Simulation summary

Q: What does rigid-ion Morse (force field) give for TiGeO<sub>4</sub> (Cmmm, orthorhombic)?
A: The Hill shear modulus is 146.4 GPa and the Young's modulus E in the Hill approximation is 368.2 GPa.

Q: What does r2SCAN give for In substituting for Sn (site 2 of 2) in Pb2Sn4Se3Te3 (P2/m) (1 in 8) (remark: doubtful: the cells may differ in a second way, such as a distortion that only some of them made, so their differences needn't come from the stated change)?
A: The energy of substitution is -0.14 eV.

Task: estimate the SCAN result for an isolated sheet of stannous sulfate.
Answer: E<sub>vac</sub> − E<sub>VBM</sub> 8.34 eV

Task: estimate the PBE result for the (100) surface of NbRuAl2 (I-4m2) (5.9 Å film).
Answer: workfunction 4.51 eV

Task: estimate the PBE+D3(BJ) result for a neutral Ga vacancy in InGaS2 (R3m) (28-atom cell, from the pure elements).
Answer: defect formation enthalpy ΔH<sub>f</sub> 2.42 eV

Q: What does PBE give for CuInAl (F-43m, cubic)?
A: The density of electronic states g(E) within roughly 0.2 eV on either side of the Fermi level is 0.327 states/eV per atom and the average band velocity magnitude at E<sub>F</sub> is 11.76 10⁵ m/s.

Q: What does WC give for the (110) surface of TaNiSi (F-43m) (4.0 Å film)?
A: The workfunction is 4.29 eV.

Q: What does PBE give for O substituting for N in rock-salt ScN (Fm-3m) (3.7% O)?
A: The cell parameter a is 4.507 Å, the average distance from the dopant site to its 6 nearest neighbors is 2.295 Å and the relative change in mean atomic volume is -0.215 %.